DFT results

transition-state theory on ωB97M-V//r²SCAN+rVV10 gives the reaction O-H* + HfI4 → O-HfI3* + HI at a full inhibitor layer of trimethoxy(propyl)silane (bound by Si(nPr)(OMe)3 + H* → SiC5H13O2* + CH4O; 2.8 per nm²) on a-SiO$_2$ slab with 4.1 surface OH per nm² (in-plane cell area 1.45 nm², pressure of the gas 10 Pa) (remark: not checked against measurements; one patch of a glass that a learned potential made; the slab has a lower form; with estimated vibrations) a log10 of the net rate per site in s⁻¹, ignoring competing reactions (150 °C) of -9.8, a log10 of the net rate per site in s⁻¹, ignoring competing reactions (250 °C) of -8.0 and a log10 of the net rate per site in s⁻¹, ignoring competing reactions (350 °C) of -6.9.
transition-state theory on rev-vdW-DF2//r²SCAN+rVV10 predicts that the reaction MoCl5 → MoCl4* + Cl* at a full inhibitor layer of aniline (bound by aniline → C6H6N* + ½ H2; 2.0 per nm²), less one molecule per cell, on clean W(110) surface (in-plane cell area 1.48 nm², pressure of the gas 10 Pa) (remark: not checked against measurements; the product can fall back, so it assumes a further step that takes 1 s; with estimated vibrations) has a log10 of the net rate per site in s⁻¹, ignoring competing reactions (250 °C) of 1.8, a log10 of the net rate per site in s⁻¹, ignoring competing reactions (400 °C) of 1.6 and a log10 of the net rate per site in s⁻¹, ignoring competing reactions (550 °C) of 1.5.
transition-state theory on HSE06-D3(BJ)//r²SCAN+rVV10 predicts that the reaction Ru(dmbd)(CO)3 → Ru(dmbd)(CO)2* + CO (Ru(dmbd)(CO)3 = tricarbonyl(2,3-dimethylbutadiene)ruthenium) at a full inhibitor layer of acetylacetone (enol) (bound by Hacac + NH2* → C5H7O2* + NH3; 3.4 per nm²), less one molecule per cell, on NH$_2$/NH-terminated amorphous Si$_3$N$_4$ (4.3 NH$_2$/nm², 4.3 NH/nm²) (in-plane cell area 1.16 nm², pressure of the gas 10 Pa) (remark: not checked against measurements; a higher saddle may lie on the way; a spectator ligand has slipped on or left its metal; from a constrained structure, not a true saddle; its edge-sharing tetrahedra may be unusually reactive; one patch of a glass that a learned potential made; the constraint may raise the top; the slab has a lower form; the true top may be higher; with estimated vibrations) has a log10 of the net rate per site in s⁻¹, ignoring competing reactions (150 °C) of -37.7, a log10 of the net rate per site in s⁻¹, ignoring competing reactions (250 °C) of -30.6 and a log10 of the net rate per site in s⁻¹, ignoring competing reactions (350 °C) of -25.7.
transition-state theory on optB88-vdW//r²SCAN+rVV10 gives the reaction HfCp(NMe2)3 → C11H22HfN3* + H* (by C-H scission; HfCp(NMe2)3 = (cyclopentadienyl)tris(dimethylamido)hafnium) at a full inhibitor layer of bis(dimethylamino)dimethylsilane (bound by SiMe2(NMe2)2 → SiC6H17N2* + ½ H2; 1.9 per nm²), less one molecule per cell, on clean Ru(0001) surface (in-plane cell area 1.57 nm², pressure of the gas 10 Pa) (remark: not checked against measurements; assumes that the H is carried off; with estimated vibrations) a log10 of the net rate per site in s⁻¹, ignoring competing reactions (150 °C) of 4.1, a log10 of the net rate per site in s⁻¹, ignoring competing reactions (250 °C) of 4.0 and a log10 of the net rate per site in s⁻¹, ignoring competing reactions (350 °C) of 2.9.
transition-state theory on optB88-vdW//r²SCAN+rVV10 predicts that the reaction [C4H9S]* + MoO2Cl2 → Cl* + [C4H9S]MoO2Cl at a full inhibitor layer of butanethiol (bound by BuSH → C4H9S* + H*; 0.8 per nm²) on bare amorphous HfO$_2$ surface (in-plane cell area 1.19 nm², pressure of the gas 10 Pa) (remark: not checked against measurements; an unconfirmed saddle; in the adsorbed product the ligand only bridges to the surface; one patch of a glass that a learned potential made; with estimated vibrations) has a log10 of the net rate per site in s⁻¹, ignoring competing reactions (250 °C) of 0.6, a log10 of the net rate per site in s⁻¹, ignoring competing reactions (400 °C) of 3.5 and a log10 of the net rate per site in s⁻¹, ignoring competing reactions (550 °C) of 3.9.
transition-state theory on r²SCAN+rVV10 predicts that the reaction [CHO2]* + Mo(CO)6 → [CHO2]Mo(CO)5* + CO at a full inhibitor layer of HCOOH (bound by HCOOH + OH* → CHO2* + H2O; 4.5 per nm²) on amorphous Al2O3 with 7.2 OH per nm² (1.11 nm² cell, gas at 10 Pa) (remark: not checked against measurements; one patch of a glass that a learned potential made; the slab has a lower form; with estimated vibrations) has a log10 of the net rate per site in s⁻¹, ignoring competing reactions (150 °C) of -9.4, a log10 of the net rate per site in s⁻¹, ignoring competing reactions (250 °C) of -7.6 and a log10 of the net rate per site in s⁻¹, ignoring competing reactions (350 °C) of -6.3.